{"compound": "MnP-type PtSi (100) surface", "system": "film 11.2 angstroms in thickness", "method": "rev-vdW-DF2", "work function [eV]": 5.19, "measured": "PtSi (Pnma): work function 5.4 eV (approximate mid-value of reported values)"}
{"compound": "rock-salt PbS", "system": "substitutional bromine impurity at the sulfur site, on 1 of 16 sublattice sites", "method": "PBE", "remark": "doubtful", "substitution energy [eV]": 0.16}
{"compound": "NbSeTe", "space_group": "P-6m2", "system": "neutral Nb vacancy (next to 6 Te), 24-atom cell", "method": "PBE+D3(BJ)", "density of states within about 0.4 eV of the Fermi level [states/eV per atom]": 0.621}
{"compound": "ordered Zr₀.₅Ti₀.₅S₂ (010) surface", "space_group": "P2₁/m", "system": "film 5.6 angstroms in thickness", "method": "PBEsol", "remark": "doubtful: it includes the strain energy of another functional's geometry", "surface energy [J/m²]": 0.94}
{"compound": "Ni₂SbTe₂", "space_group": "P6₃/mmc", "method": "PBE", "energy of formation [eV per atom]": -0.27}
{"compound": "2H-GaP", "system": "neutral phosphorus vacancy defect, 36-atom host supercell, Ga-rich regime", "method": "MACE-MPA-0 (machine-learned potential)", "defect formation energy [eV]": 1.88}
{"compound": "HgSO₄", "system": "substitutional gallium impurity at the mercury site in a sheet, on 1 of 4 sublattice sites", "method": "MS2", "net spin moment of the cell [μB]": 1, "largest spin moment on one atom [μB]": 0.408}
{"compound": "cubic PdSe₂", "system": "neutral selenium antisite on the palladium site, 24-atom host supercell, Se-rich regime", "method": "PET-MAD-S 1.6 (machine-learned potential)", "defect formation energy [eV]": 1.49}
{"compound": "CoB (010) surface", "space_group": "Cmcm", "system": "film 3.6 angstroms in thickness", "method": "SevenNet-l3i5 (machine-learned potential)", "surface energy [J/m²]": 2.23}
{"compound": "CdZnSSe (112̄0) surface", "space_group": "P3m1", "system": "film 8.0 angstroms in thickness", "method": "LDA", "ionization potential [eV]": 6.00}
{"compound": "zinc-blende Si₀.₅Ge₀.₅", "method": "r2SCAN", "bulk modulus [GPa]": 84}
{"compound": "Hf₄C₃N", "space_group": "R3̄m", "system": "neutral nitrogen antisite on the carbon site (site 2 of 2), periodic cell with 32 atoms", "method": "PBE", "mean outward shift of the defect site's first shell of neighbours [Å]": 0.010, "largest shift of a host atom [Å]": 0.020}